Simulation summary

## Tl2CdSnBr6 (R3)
r²SCAN+rVV10 shifted to the HSE06 gap results
n⊥c (λ = 589 nm): 2.39
refractive index along the c axis at 589 nm: 2.32

## TmAcW2N6 (C2/c)
DFT-HSE06 results
remark: 4f levels left out
calculated band gap: 3.26 eV

## Na3TbHo2S6 (C2/m)
DFT-r2SCAN results
atomic volume: 22.5 Å³ per atom

## CsLuCuTe3 (P2_1/m)
r²SCAN+rVV10 results
formation energy: -1.05 eV per atom

## CaFeB14 (Imma)
DFT-r2SCAN results
CBM effective mass: 0.47 m_0

## C11H10MoNO4Pt (P-1)
r²SCAN+rVV10 results
formation energy relative to the convex hull: 295 meV atom⁻¹
atomization energy per atom: 5.13 eV per atom
theoretical density: 2.87 g/cm3
ΔEf with SOC: -0.258 eV per atom

## BaAg2AsSe4 (I222)
r²SCAN+rVV10 results
Bader volume averaged over Ag sites: 22.2 Å³
Bader volume averaged over Ba sites: 27.2 Å³
Bader volume averaged over As sites: 18.9 Å³
Bader volume averaged over Se sites: 30.9 Å³

## CaHg2TeO6 (R-3)
DFT-r2SCAN results
formation energy relative to the convex hull: 1 meV atom⁻¹
atomization energy per atom: 3.58 eV per atom
theoretical density: 8.25 g/cm3
ΔEf with SOC: -1.335 eV per atom

## Mg6CdZnO8 (P4/mmm)
DFT-r2SCAN results
electric field gradient Vzz at Cd: 7.82 ×10²¹ V/m²
Cd-site field-gradient asymmetry parameter: 0.00
electric field gradient Vzz at Zn: -0.45 ×10²¹ V/m²
Zn-site field-gradient asymmetry parameter: 0.00
absolute value of the nuclear quadrupole coupling constant of zinc: 1.34 MHz
highest pure quadrupole resonance frequency of zinc: 0.402 MHz

## Al2O3 (P2/c)
DFT-r2SCAN results
formation energy: -3.27 eV per atom
experiment: Al2O3 (α, R-3c): formation enthalpy = -1669.8 kJ/mol, or -3.4613 eV/atom (298 K)

## Mg8NiSn2 (Immm)
DFT-r2SCAN results
bulk elastic modulus: 49 GPa

## Cs3CaGe2Br9 (P-3m1)
r²SCAN+rVV10 results
VBM-referenced center of mass of the occupied Br 4p partial DOS: -2.37 eV